Calculated properties

Calculations on monoclinic GeSi2O6 in C2/c with HSE06 hybrid DFT yield a theoretical min. direct gap of 6.82 eV and a theoretical Eg (with SOC) of 6.63 eV.
With HSE06 hybrid DFT, we obtain for tetragonal Y2O2Se (yttrium oxyselenide) in I4/mmm a theoretical min. direct gap of 3.49 eV and a theoretical Eg (with SOC) of 2.99 eV.
With HSE06 hybrid DFT, we obtain for monoclinic VSbO4 (vanadium antimonate) in C2/c a theoretical min. direct gap of 3.23 eV and a theoretical Eg (with SOC) of 3.19 eV.
With r2SCAN+rVV10, we obtain for MgBeF4 in Cmcm a theoretical min. direct gap of 8.22 eV.
With HSE06 hybrid DFT, we obtain for orthorhombic GeSi2 in C2221 a theoretical min. direct gap of 2.56 eV and a theoretical Eg (with SOC) of 2.07 eV.
Calculations on monoclinic GeSi4H2I in C2/m with HSE06 hybrid DFT yield a theoretical min. direct gap of 2.03 eV and a theoretical Eg (with SOC) of 1.79 eV.
Calculations on orthorhombic Sc2Mo3O12 (scandium molybdate) in Pbcn with HSE06 hybrid DFT yield a theoretical min. direct gap of 5.24 eV and a theoretical Eg (with SOC) of 5.14 eV.
Calculations on tetragonal ordered InSb0.25As0.25P0.5 in I-4 with HSE06 hybrid DFT yield a theoretical min. direct gap of 0.75 eV and a theoretical Eg (with SOC) of 0.65 eV.
Calculations on tetragonal Th2N2Po in I4/mmm with HSE06 hybrid DFT yield a theoretical min. direct gap of 2.07 eV and a theoretical Eg (with SOC) of 1.21 eV.
Calculations on triclinic Bi2O3 (bismuth oxide) in P-1 with HSE06 hybrid DFT yield a theoretical min. direct gap of 2.96 eV. Measurements on Bi2O3 (β, tetragonal, P-421c) find a band gap of 2.58 eV.
With r2SCAN meta-GGA, we obtain for rhombohedral La2O3 (lanthanum oxide) in R-3c a theoretical min. direct gap of 4.49 eV. Experimentally, La2O3 (C-form, Ia-3) has an optical gap of 5.6 eV (film, onset of strong absorption, UV absorption edge).
Calculations on orthorhombic PtTeO3 in Pnma with HSE06+D3 yield a theoretical min. direct gap of 2.50 eV and a mass density of 8.95 g/cm^3.
Calculations on rhombohedral InMgI3 in R-3 with HSE06+D3 yield a theoretical min. direct gap of 2.94 eV, a theoretical Eg (with SOC) of 2.52 eV, a mass density of 4.65 g/cm^3 and a formation energy with respect to competing phases of 89 meV atom⁻¹.
Calculations on triclinic CoLi2Cs2O4 in P-1 with r2SCAN+U yield a theoretical min. direct gap of 1.95 eV.
With HSEsol, we obtain for MgTa2N4 in Fd-3m a theoretical min. direct gap of 1.20 eV, a theoretical Eg (with SOC) of 1.17 eV, a mass density of 8.83 g/cm^3 and a formation energy with respect to competing phases of 40 meV atom⁻¹.
Calculations on hexagonal MoW3Ta3LaS14 in P-6 with HSE06 hybrid DFT yield a theoretical min. direct gap of 1.92 eV and a theoretical Eg (with SOC) of 1.47 eV.